First-principles data

r2SCAN+rVV10 predicts that Cu(111)/W2B(101) has an interfacial cleavage energy of 3.96 J/m^2, an adhesion energy Wad (capped at twice the metal's surface energy) of 3.71 J/m^2, a Young's contact angle of 0 degrees and a metal–substrate distance of 1.72 Å.
r2SCAN+rVV10 with HSE06 band edges gives Rh(001) on MgWO4(010) (wolframite structure) an electron barrier height of 1.05 eV.
r2SCAN predicts that the SiGe(001)–TaIr interface has an interfacial energy per unit area (γ_int) of 0.66 J/m^2.
r2SCAN+rVV10 gives a film of monoclinic Y2SiO5(11-1) on hexagonal LiO(10-10) a work of separation (WoS) of 1.03 J/m^2, a d_min (film–substrate) of 1.86 Å and an interfacial dipole of 1.31 eV.
r2SCAN+rVV10 predicts that Fm-3m SrF2(111) on Fm-3m VN(100) (remark: this method missed its lab check) has an out-of-plane static permittivity of the film's bulk crystal of 6.49 and a high-frequency relative permittivity ε∞ of the film's bulk crystal along the interface normal of 2.18.
r2SCAN+rVV10 with dielectric-dependent hybrid r2SCAN band edges predicts that tetragonal InGaAs2(112) [zincblende (110)] grown on tetragonal ZnSnP2(110), coincidence cell 3 (remark: not checked against measurements) has a valence band offset of InGaAs2 with respect to ZnSnP2 of 0.43 eV and a conduction band offset of InGaAs2 with respect to ZnSnP2 of -0.76 eV.
r2SCAN with HSE06 band edges predicts that the BAs(001)–NiAl interface (remark: this method failed a lab check: a barrier's change between two contacts on one III–V crystal; this method failed a lab check: a barrier's change between two nitrides or other such compounds on Si or Ge) has an electron barrier height of 1.32 eV and a hole barrier height of 0.44 eV.
r2SCAN+rVV10 predicts that a film of cubic ScAl3(111) on orthorhombic Mo2C(010) has a work of separation (WoS) of 3.91 J/m^2, a d_min (film–substrate) of 2.00 Å and a Φ(ScAl3) − Φ(Mo2C) of -0.08 eV.